r2SCAN meta-GGA run on Ti2Ni [I4/mmm], (101) surface, 14.2 Å film finished: avg. NN distance r_NN = 2.537 Å, film thickness measured between the outermost atomic centers = 13.18 Å, minimum interatomic distance = 2.441 Å
r2SCAN meta-GGA run on Sr3MgIn2 [P4/mmm], (110) surface, 8.6 Å film finished: avg. NN distance r_NN = 3.474 Å, film thickness measured between the outermost atomic centers = 5.895 Å, minimum interatomic distance = 3.430 Å
r2SCAN meta-GGA run on Hf2MnIn (110) [P4/mmm], 6.6-Å-thick slab finished: avg. NN distance r_NN = 2.754 Å, film thickness measured between the outermost atomic centers = 4.899 Å, minimum interatomic distance = 2.561 Å
DFT (PBEsol) run on CuVO3 (010) [Cm], 7.8-Å-thick slab finished: avg. NN distance r_NN = 1.724 Å, film thickness measured between the outermost atomic centers = 6.952 Å, minimum interatomic distance = 1.651 Å
DFT (PBEsol) run on LaYRhCu, (110) film, thickness ~10 Å, Pr replacing the outermost La atoms finished: avg. NN distance r_NN = 2.757 Å, vertical height h between the lowest and highest atoms = 7.827 Å, separation between a replacement atom and the closest atom in the rest of the thin film = 2.784 Å
r2SCAN meta-GGA run on MgCoGa2 (010) [P21/c], 10.7-Å-thick slab finished: avg. NN distance r_NN = 2.439 Å, film thickness measured between the outermost atomic centers = 10.29 Å, minimum interatomic distance = 2.280 Å
DFT (PBEsol) run on ErTiGe, (001) film, thickness ~8 Å, Y replacing the outermost Er atoms finished: avg. NN distance r_NN = 2.795 Å, vertical height h between the lowest and highest atoms = 5.140 Å, separation between a replacement atom and the closest atom in the rest of the thin film = 2.919 Å
HSE06 hybrid DFT run on SrCa2Te3 [P-3m1], (11-20) surface, 13.6 Å film finished: avg. NN distance r_NN = 3.140 Å, film thickness measured between the outermost atomic centers = 11.70 Å, minimum interatomic distance = 3.043 Å
HSE06 hybrid DFT run on Lu2Te3 (100) [Fddd], 8.4-Å-thick slab finished: avg. NN distance r_NN = 2.880 Å, film thickness measured between the outermost atomic centers = 7.486 Å, minimum interatomic distance = 2.795 Å
DFT (PBEsol) run on HfCrP (10-10) [P-62m], 17.0-Å-thick slab finished: avg. NN distance r_NN = 2.457 Å, film thickness measured between the outermost atomic centers = 15.75 Å, minimum interatomic distance = 2.324 Å
HSE06+D3 run on HfS2 [R-3m], sheet, number of layers: 2 finished: avg. NN distance r_NN = 2.534 Å, vertical height h between the lowest and highest atoms = 9.073 Å, average spacing between neighboring layers = 6.204 Å
r2SCAN meta-GGA run on YRh2Zn2 (100) [P4/mbm], 10.8-Å-thick slab finished: avg. NN distance r_NN = 2.587 Å, film thickness measured between the outermost atomic centers = 9.267 Å, minimum interatomic distance = 2.495 Å